Computed values

YCo2In [#225] by r2SCAN → formation enthalpy -0.1 eV per atom
KFe(SeO3)2 [#148] by r2SCAN+U → formation enthalpy -1.3 eV per atom
LiBaAlSb2 [#156] by r2SCAN → formation enthalpy -0.8 eV per atom
Li2Ti3Pd2AuAl3 [#44] by B3LYP → formation enthalpy -0.7 eV per atom
Ba5AuV3O12 [#176] by r2SCAN+U → formation enthalpy -2.9 eV per atom
TaCrNiB2 [#44] by r2SCAN → formation enthalpy -0.5 eV per atom
TiV2Si [Ama2] by r2SCAN → formation enthalpy -0.5 eV per atom
barium gallate (BaGa2O4) [#4] by r2SCAN → formation enthalpy -2.4 eV per atom
Mg2HgAs2 [#73] by r2SCAN+rVV10 → formation enthalpy -0.4 eV per atom
Sc3TiB8 [#65] by r2SCAN → formation enthalpy -0.8 eV per atom
Y2Zn16In [R3m] by r2SCAN → formation enthalpy -0.3 eV per atom
KTlSe [#62] by r2SCAN+rVV10 → formation enthalpy -0.9 eV per atom
Li2MnF4 [Pmmn] by r2SCAN+U → formation enthalpy -3.0 eV per atom
LiNiAsO4 [#74] by r2SCAN+U → formation enthalpy -1.7 eV per atom
LiIn2S4 [#227] by r2SCAN → formation enthalpy -0.8 eV per atom
KTaW2Si6N12 [#189] by r2SCAN → formation enthalpy -1.2 eV per atom
Al4V2O11 [#150] by r2SCAN+D4 → formation enthalpy -2.9 eV per atom
Rb2NaTlZn6O8 [P21] by r2SCAN → formation enthalpy -1.5 eV per atom
calcium orthovanadate (Ca3V2O8) [#14] by HSE06 → formation enthalpy -2.9 eV per atom; vs expt.: Ca3V2O8 (R3c): formation enthalpy -3.012 eV/atom (298 K)
InAlTe2 [#160] by r2SCAN → formation enthalpy -0.5 eV per atom
Cu7Hg6 [I-43m] by r2SCAN → formation enthalpy 0.2 eV per atom
K2AgVSe4 [#70] by r2SCAN+rVV10 → formation enthalpy -1.0 eV per atom
Cs4TlZr7Ti4Nb7O42 [#1] by r2SCANh → formation enthalpy -3.1 eV per atom
BaLaThCu2AuBi4 [#9] by r2SCAN → formation enthalpy -0.7 eV per atom